Simulation summary

When CrNb$_2$Ti$_8$Sb$_5$ (I422) is calculated with PBEsol, the mass density is 7.21 g/cm3, the signed distance to the hull of all other phases (positive above) is 29 meV/atom and the N(E$_F$) is 0.71 per eV per atom.
When the IrMg$_2$CuO$_6$(110) surface (P2$_1$/c) is calculated with r2SCAN, the E$_{surf}$ is 1.27 J/m².
We ran r2SCAN on the SnNb$_2$(103) surface (I4/mmm) and found that its E$_{vac}$ − E$_F$ is 4.23 eV.
We ran HSE06 on PdRb$_2$F$_5$ (P4/mmm) and found that its computed minimum vertical gap between the valence and conduction bands is 2.98 eV.
We ran r2SCAN on CaCsP (P4/nmm) and found that its net magnetic moment μ is 0.00 μB/atom.
When the Zn$_2$TeS(11$\bar{2}$0) surface (P3m1) is calculated with r2SCAN+rVV10, the E$_{surf}$ is 0.30 J/m².
We ran r2SCAN on the In$_2$Ni$_3$O$_8$(31$\bar{1}$) surface (C2/m) and found that its E$_{surf}$ is 1.08 J/m².
When Sn$_7$Be$_{16}$ReGe$_8$As$_{32}$ (P$\bar{4}$) is calculated with r2SCAN, the max. atomic moment is 0.53 μ_B, the saturation magnetisation μ_0M_s is 0.00 T and the energy gain of the FM state over the most stable alternative spin configuration is -1 meV per magnetic atom.
We ran r2SCAN+rVV10 on Ca4Al2Si2O11 (C2) and found that its mean atomic volume is 10.7 Å³ per atom.
When the VSe$_5$(021) surface (P$\bar{1}$) is calculated with r2SCAN+rVV10, the E$_{surf}$ is 0.20 J/m².
When Ru$_2$SrO$_6$ (P$\bar{3}$1m) is calculated with r2SCAN, the mass density is 5.17 g/cm3, the signed distance to the hull of all other phases (positive above) is -46 meV/atom and the atomization energy per atom is 5.16 eV per atom.
When CuAg$_2$SbS$_4$ (Pmn2$_1$) is calculated with HSE06, the formation energy is -0.23 eV per atom.
We ran r2SCAN+rVV10 on CdAg$_5$Mg$_2$ (C2/m) and found that its mean atomic volume is 17.6 Å³ per atom.
When the SnZrCu$_2$(11$\bar{2}$0) surface (P6$_3$/mmc) (slab: large) is calculated with RPBE, the H$_2$O adsorption energy (RPBE) is -0.82 eV, the NH$_3$ adsorption energy (RPBE) is -1.06 eV and the RPBE adsorption energy difference (H$_2$O minus NH$_3$) is 0.235 eV.
When the InAg$_5$Y$_{12}$(010) surface (Immm) is calculated with r2SCAN, the E$_{surf}$ is 1.12 J/m².
We ran r2SCAN on Cr$_2$MnLi$_3$O$_6$ (P$\bar{1}$) and found that its surface oxygen vacancy formation energy is 4.78 eV.